Relaxed structures from a DFT study of Si(CH3)3(N(C(CH3)(NCH3))(CH3)) adsorbed on Ni(111)

They can include metastable forms and reference structures, such as a clean host or a free molecule. Learned potentials proposed many of the starting structures, and made any amorphous part.

A slab (C7H18N2Ni100Si, net moment 63.4 μB), relaxed in rev-vdW-DF2 with the first 50 atoms held:
128
Lattice="12.3637 0 0 -6.1818 10.7072 0 0 0 25" pbc="T T F"
Ni 0 0 6
Ni 2.473 0 6
Ni 4.946 0 6
Ni 7.418 0 6
Ni 9.891 0 6
Ni -1.236 2.141 6
Ni 1.236 2.141 6
Ni 3.709 2.141 6
Ni 6.182 2.141 6
Ni 8.655 2.141 6
Ni -2.473 4.283 6
Ni 0 4.283 6
Ni 2.473 4.283 6
Ni 4.946 4.283 6
Ni 7.418 4.283 6
Ni -3.709 6.424 6
Ni -1.236 6.424 6
Ni 1.236 6.424 6
Ni 3.709 6.424 6
Ni 6.182 6.424 6
Ni -4.946 8.566 6
Ni -2.473 8.566 6
Ni 0 8.566 6
Ni 2.473 8.566 6
Ni 4.946 8.566 6
Ni 0 1.428 8.019
Ni 2.473 1.428 8.019
Ni 4.946 1.428 8.019
Ni 7.418 1.428 8.019
Ni 9.891 1.428 8.019
Ni -1.236 3.569 8.019
Ni 1.236 3.569 8.019
Ni 3.709 3.569 8.019
Ni 6.182 3.569 8.019
Ni 8.655 3.569 8.019
Ni -2.473 5.71 8.019
Ni 0 5.71 8.019
Ni 2.473 5.71 8.019
Ni 4.946 5.71 8.019
Ni 7.418 5.71 8.019
Ni -3.709 7.852 8.019
Ni -1.236 7.852 8.019
Ni 1.236 7.852 8.019
Ni 3.709 7.852 8.019
Ni 6.182 7.852 8.019
Ni -4.946 9.993 8.019
Ni -2.473 9.993 8.019
Ni 0 9.993 8.019
Ni 2.473 9.993 8.019
Ni 4.946 9.993 8.019
Ni 1.237 0.706 10.021
Ni 6.182 0.711 10.029
Ni 8.653 0.711 10.034
Ni 11.126 0.709 10.033
Ni -0.006 2.854 10.018
Ni 2.476 2.859 10.039
Ni 4.945 2.861 10.037
Ni 7.419 2.856 10.025
Ni 9.889 2.856 10.031
Ni -1.238 5.002 10.022
Ni 6.178 4.994 10.027
Ni 8.657 5.002 10.025
Ni -2.469 7.149 10.026
Ni 0.008 7.137 10.027
Ni 7.421 7.142 10.019
Ni -3.702 9.289 10.027
Ni -1.236 9.291 10.033
Ni 1.241 9.271 10.032
Ni 3.707 9.273 10.028
Ni 6.181 9.271 10.026
Ni 3.712 0.748 10.072
Ni 1.249 4.986 10.051
Ni 3.707 4.991 10.07
Ni 2.496 7.116 10.076
Ni 4.927 7.12 10.059
Ni 2.467 0.007 12.026
Ni 4.937 0.019 12.038
Ni 1.169 2.099 11.987
Ni 6.207 2.122 12.008
Ni 8.654 2.137 12.031
Ni 11.102 2.132 12.031
Ni -0.054 4.275 12.006
Ni 7.445 4.284 12.012
Ni 9.881 4.284 12.03
Ni -3.695 6.435 12.023
Ni -1.25 6.434 12.018
Ni 1.209 6.428 12.016
Ni 6.227 6.439 11.988
Ni -4.939 8.58 12.021
Ni -2.474 8.579 12.031
Ni -0.009 8.577 12.027
Ni 2.472 8.562 12.031
Ni 4.94 8.574 12.012
Ni 1.236 10.698 12.035
Ni 3.7 10.701 12.033
Ni 6.167 10.692 12.031
Ni 2.373 4.255 12.105
Ni 5.02 4.288 12.095
Ni 3.704 2.211 12.151
Ni 3.716 6.385 12.243
N 3.26 3.492 13.643
C 4.402 4.299 13.959
H 6.175 6.187 14.062
N 4.086 5.739 14.235
H 0.551 6.339 14.27
H 1.748 2.213 14.377
H 2.821 8.57 14.507
H 5.151 7.547 14.602
H 5.522 2.607 14.673
C 2.678 2.679 14.737
H 0.875 4.653 14.731
C 5.306 6.466 14.696
C 5.39 3.667 14.934
H 6.38 4.135 14.884
C 1.007 5.695 15.046
H 3.361 1.877 15.06
Si 2.752 6.237 15.428
C 2.776 8.109 15.51
H 2.438 3.309 15.609
H 5.572 6.22 15.738
H 5.029 3.733 15.977
H 0.42 5.852 15.969
H 1.834 8.443 15.974
H 3.608 8.507 16.109
C 3.208 5.585 17.142
H 3.132 4.493 17.24
H 4.213 5.888 17.468
H 2.491 6.025 17.854

A slab (C7H18N2Ni100Si, net moment 63.6 μB), relaxed in rev-vdW-DF2 with the first 50 atoms held:
128
Lattice="12.3637 0 0 -6.1818 10.7072 0 0 0 25" pbc="T T F"
Ni 0 0 6
Ni 2.473 0 6
Ni 4.946 0 6
Ni 7.418 0 6
Ni 9.891 0 6
Ni -1.236 2.141 6
Ni 1.236 2.141 6
Ni 3.709 2.141 6
Ni 6.182 2.141 6
Ni 8.655 2.141 6
Ni -2.473 4.283 6
Ni 0 4.283 6
Ni 2.473 4.283 6
Ni 4.946 4.283 6
Ni 7.418 4.283 6
Ni -3.709 6.424 6
Ni -1.236 6.424 6
Ni 1.236 6.424 6
Ni 3.709 6.424 6
Ni 6.182 6.424 6
Ni -4.946 8.566 6
Ni -2.473 8.566 6
Ni 0 8.566 6
Ni 2.473 8.566 6
Ni 4.946 8.566 6
Ni 0 1.428 8.019
Ni 2.473 1.428 8.019
Ni 4.946 1.428 8.019
Ni 7.418 1.428 8.019
Ni 9.891 1.428 8.019
Ni -1.236 3.569 8.019
Ni 1.236 3.569 8.019
Ni 3.709 3.569 8.019
Ni 6.182 3.569 8.019
Ni 8.655 3.569 8.019
Ni -2.473 5.71 8.019
Ni 0 5.71 8.019
Ni 2.473 5.71 8.019
Ni 4.946 5.71 8.019
Ni 7.418 5.71 8.019
Ni -3.709 7.852 8.019
Ni -1.236 7.852 8.019
Ni 1.236 7.852 8.019
Ni 3.709 7.852 8.019
Ni 6.182 7.852 8.019
Ni -4.946 9.993 8.019
Ni -2.473 9.993 8.019
Ni 0 9.993 8.019
Ni 2.473 9.993 8.019
Ni 4.946 9.993 8.019
Ni 1.236 0.715 10.03
Ni 3.715 0.712 10.024
Ni 6.187 0.709 10.018
Ni 8.652 0.713 10.026
Ni 11.122 0.714 10.027
Ni -0.001 2.856 10.03
Ni 2.472 2.858 10.029
Ni 4.949 2.858 10.015
Ni 9.889 2.858 10.026
Ni -1.241 4.998 10.025
Ni 1.235 5.001 10.027
Ni 3.71 5.002 10.02
Ni -0.003 7.136 10.03
Ni 2.479 7.138 10.032
Ni -3.705 9.28 10.012
Ni -1.233 9.273 10.022
Ni 1.239 9.273 10.03
Ni 3.708 9.274 10.026
Ni 6.175 9.281 10.014
Ni 7.42 2.878 10.059
Ni 6.199 5.008 10.082
Ni 8.638 5 10.088
Ni -2.499 7.12 10.067
Ni 4.975 7.122 10.08
Ni 7.415 7.125 10.054
Ni -0.009 0.018 12.024
Ni 2.474 0.017 12.017
Ni -1.233 2.139 12.025
Ni 1.232 2.147 12.033
Ni 3.695 2.136 12.011
Ni 6.167 2.1 11.986
Ni 8.666 2.114 12.016
Ni -2.454 4.27 12.013
Ni 0.005 4.283 12.022
Ni 2.458 4.286 12.028
Ni 4.899 4.28 11.983
Ni -1.228 6.432 12.019
Ni 1.235 6.426 12.032
Ni 3.699 6.426 12.028
Ni -4.957 8.63 11.961
Ni -2.454 8.591 12.004
Ni 0.002 8.567 12.031
Ni 2.47 8.565 12.033
Ni 4.926 8.588 12.02
Ni -1.24 10.704 12.027
Ni 1.234 10.696 12.026
Ni 3.708 10.704 12.029
Ni 7.415 4.208 12.207
Ni -3.696 6.447 12.177
Ni 6.185 6.426 12.279
N 7.579 6.719 13.801
H 5.045 3.704 14.095
H -1.776 4.669 14.194
C 6.598 5.825 14.181
N 7.05 4.44 14.265
H -3.732 8.464 14.324
H 8.81 1.859 14.452
H 6.277 2.473 14.463
C 7.724 7.93 14.638
H 6.87 8.624 14.555
C 5.966 3.505 14.677
H 5.178 7.285 14.889
H 4.622 5.62 15.047
H -2.399 6.125 15.005
C -2.299 5.036 15.098
C 5.504 6.266 15.132
Si 8.467 4.14 15.437
C 8.747 2.292 15.467
H 5.72 3.598 15.749
H 7.836 7.635 15.696
H 7.97 1.747 16.023
H 9.716 2.097 15.956
H -1.638 4.82 15.957
H 5.849 6.244 16.181
C 7.91 4.708 17.148
H 7.882 5.804 17.236
H 6.938 4.309 17.469
H 8.662 4.348 17.869

A slab (C7H18N2Ni100Si, net moment 63.9 μB), relaxed in rev-vdW-DF2 with the first 50 atoms held:
128
Lattice="12.3637 0 0 -6.1818 10.7072 0 0 0 25" pbc="T T F"
Ni 0 0 6
Ni 2.473 0 6
Ni 4.946 0 6
Ni 7.418 0 6
Ni 9.891 0 6
Ni -1.236 2.141 6
Ni 1.236 2.141 6
Ni 3.709 2.141 6
Ni 6.182 2.141 6
Ni 8.655 2.141 6
Ni -2.473 4.283 6
Ni 0 4.283 6
Ni 2.473 4.283 6
Ni 4.946 4.283 6
Ni 7.418 4.283 6
Ni -3.709 6.424 6
Ni -1.236 6.424 6
Ni 1.236 6.424 6
Ni 3.709 6.424 6
Ni 6.182 6.424 6
Ni -4.946 8.566 6
Ni -2.473 8.566 6
Ni 0 8.566 6
Ni 2.473 8.566 6
Ni 4.946 8.566 6
Ni 0 1.428 8.019
Ni 2.473 1.428 8.019
Ni 4.946 1.428 8.019
Ni 7.418 1.428 8.019
Ni 9.891 1.428 8.019
Ni -1.236 3.569 8.019
Ni 1.236 3.569 8.019
Ni 3.709 3.569 8.019
Ni 6.182 3.569 8.019
Ni 8.655 3.569 8.019
Ni -2.473 5.71 8.019
Ni 0 5.71 8.019
Ni 2.473 5.71 8.019
Ni 4.946 5.71 8.019
Ni 7.418 5.71 8.019
Ni -3.709 7.852 8.019
Ni -1.236 7.852 8.019
Ni 1.236 7.852 8.019
Ni 3.709 7.852 8.019
Ni 6.182 7.852 8.019
Ni -4.946 9.993 8.019
Ni -2.473 9.993 8.019
Ni 0 9.993 8.019
Ni 2.473 9.993 8.019
Ni 4.946 9.993 8.019
Ni 1.234 0.712 10.024
Ni 3.714 0.714 10.018
Ni 6.186 0.71 10.025
Ni 8.657 0.711 10.031
Ni 11.126 0.712 10.03
Ni -0.001 2.853 10.027
Ni 2.473 2.855 10.032
Ni 4.951 2.854 10.029
Ni 7.424 2.854 10.024
Ni 9.891 2.856 10.027
Ni -1.237 5.001 10.026
Ni 1.238 4.997 10.028
Ni 3.71 4.998 10.033
Ni 6.184 4.996 10.021
Ni -0.003 7.14 10.025
Ni 2.475 7.142 10.028
Ni 4.948 7.141 10.026
Ni -3.694 9.27 10.05
Ni 1.234 9.279 10.031
Ni 3.71 9.281 10.031
Ni 6.188 9.276 10.03
Ni 8.659 5.019 10.065
Ni -2.485 7.148 10.105
Ni 7.438 7.131 10.056
Ni -1.257 9.264 10.07
Ni 2.463 0.034 11.985
Ni 4.961 0.024 12.003
Ni 7.422 0.004 12.033
Ni 9.89 0.002 12.033
Ni 12.355 0.007 12.03
Ni -1.235 2.138 12.028
Ni 1.233 2.147 12.031
Ni 6.183 2.144 12.031
Ni 8.653 2.138 12.026
Ni 3.711 2.154 12.022
Ni -2.464 4.266 12.017
Ni 0.009 4.274 12.019
Ni 2.474 4.285 12.033
Ni 4.94 4.281 12.024
Ni 7.408 4.264 12.003
Ni -1.211 6.409 12.018
Ni 1.251 6.423 12.017
Ni 3.707 6.427 12.032
Ni 6.159 6.423 12
Ni 0.019 8.571 12.02
Ni 2.475 8.569 12.033
Ni 4.938 8.57 12.031
Ni 7.392 8.581 12.008
Ni 8.655 6.401 12.229
Ni -2.465 8.578 12.252
H -0.397 6.246 14.111
N -2.948 8.757 14.162
H 6.384 6.309 14.298
H 2.796 0.138 14.411
H 9.722 3.697 14.352
H 7.36 4.85 14.549
N 8.494 6.628 14.459
H -1.671 10.38 14.489
C -3.913 8.035 14.678
C 7.253 5.901 14.845
C -2.686 10.066 14.774
C -0.781 6.581 15.095
H -0.715 7.676 15.127
H 6.394 8.24 15.236
C 9.796 4.068 15.392
Si -2.477 5.929 15.493
H -5.009 9.7 15.49
C 7.377 8.608 15.559
H -1.635 3.655 15.81
H 7.048 5.955 15.929
H -0.095 6.166 15.855
H -2.747 10.013 15.874
H 8.952 3.651 15.96
H 7.51 8.314 16.613
C -2.826 6.466 17.268
H -2.677 7.548 17.409
H 8.537 6.2 17.636
H -2.097 5.954 17.916

A slab (C7H18N2Ni100Si, net moment 64 μB), relaxed in rev-vdW-DF2 with the first 50 atoms held:
128
Lattice="12.3637 0 0 -6.1818 10.7072 0 0 0 25" pbc="T T F"
Ni 0 0 6
Ni 2.473 0 6
Ni 4.946 0 6
Ni 7.418 0 6
Ni 9.891 0 6
Ni -1.236 2.141 6
Ni 1.236 2.141 6
Ni 3.709 2.141 6
Ni 6.182 2.141 6
Ni 8.655 2.141 6
Ni -2.473 4.283 6
Ni 0 4.283 6
Ni 2.473 4.283 6
Ni 4.946 4.283 6
Ni 7.418 4.283 6
Ni -3.709 6.424 6
Ni -1.236 6.424 6
Ni 1.236 6.424 6
Ni 3.709 6.424 6
Ni 6.182 6.424 6
Ni -4.946 8.566 6
Ni -2.473 8.566 6
Ni 0 8.566 6
Ni 2.473 8.566 6
Ni 4.946 8.566 6
Ni 0 1.428 8.019
Ni 2.473 1.428 8.019
Ni 4.946 1.428 8.019
Ni 7.418 1.428 8.019
Ni 9.891 1.428 8.019
Ni -1.236 3.569 8.019
Ni 1.236 3.569 8.019
Ni 3.709 3.569 8.019
Ni 6.182 3.569 8.019
Ni 8.655 3.569 8.019
Ni -2.473 5.71 8.019
Ni 0 5.71 8.019
Ni 2.473 5.71 8.019
Ni 4.946 5.71 8.019
Ni 7.418 5.71 8.019
Ni -3.709 7.852 8.019
Ni -1.236 7.852 8.019
Ni 1.236 7.852 8.019
Ni 3.709 7.852 8.019
Ni 6.182 7.852 8.019
Ni -4.946 9.993 8.019
Ni -2.473 9.993 8.019
Ni 0 9.993 8.019
Ni 2.473 9.993 8.019
Ni 4.946 9.993 8.019
Ni 1.222 0.706 10.049
Ni 3.711 0.717 10.024
Ni 6.183 0.716 10.027
Ni 8.661 0.713 10.027
Ni 2.47 2.852 10.03
Ni 4.946 2.858 10.03
Ni 7.421 2.855 10.027
Ni -1.236 4.996 10.02
Ni 1.241 4.995 10.026
Ni 3.712 4.996 10.032
Ni 6.18 4.997 10.031
Ni 8.653 4.993 10.023
Ni -2.474 7.135 10.028
Ni 0.003 7.137 10.033
Ni 2.477 7.135 10.029
Ni 4.948 7.141 10.032
Ni 7.415 7.137 10.025
Ni -3.709 9.277 10.018
Ni -1.234 9.28 10.032
Ni 1.238 9.279 10.028
Ni 3.714 9.282 10.026
Ni 11.144 0.72 10.106
Ni -0.013 2.844 10.054
Ni 9.91 2.841 10.065
Ni 6.18 9.307 10.071
Ni 4.947 0.001 12.032
Ni 3.714 2.146 12.031
Ni 6.173 2.143 12.028
Ni 8.63 2.144 12.017
Ni 1.258 2.158 12.006
Ni 0.005 4.306 11.998
Ni 2.475 4.289 12.032
Ni 4.942 4.285 12.033
Ni 7.411 4.288 12.025
Ni 9.875 4.304 12.002
Ni -1.24 6.432 12.023
Ni 1.235 6.427 12.032
Ni 3.705 6.423 12.034
Ni 6.178 6.421 12.033
Ni 8.651 6.424 12.03
Ni 4.934 8.549 12.022
Ni 7.424 8.543 12.003
Ni -2.468 8.56 12.022
Ni -0.004 8.566 12.034
Ni 2.459 8.556 12.018
Ni -3.681 10.701 11.985
Ni 1.219 10.705 12.019
Ni 3.678 10.695 12.02
Ni 11.103 2.157 12.227
Ni 6.182 10.699 12.256
H 3.118 10.128 14.125
N 0.398 0.322 14.168
H 8.248 2.649 14.342
H -0.147 4.171 14.287
H -3.767 10.337 14.421
N -0.965 2.201 14.462
H -1.903 4.092 14.533
H -5.043 9.1 14.489
C 0.262 1.516 14.692
C -0.948 3.643 14.836
C -4.796 10.131 14.78
C 3.594 10.292 15.112
H 1.522 3.161 15.21
H 4.503 9.677 15.154
C 8.53 2.412 15.385
Si 10.08 1.378 15.5
H 2.233 1.583 15.561
C 1.297 2.149 15.578
H 7.697 1.833 15.816
H 8.61 3.36 15.937
H -0.799 3.8 15.918
H 2.881 9.917 15.868
H -4.815 10.204 15.881
H 0.948 2.247 16.618
C 10.709 1.422 17.279
H 11.565 0.748 17.434
H -1.381 2.424 17.638
H 9.893 1.06 17.925
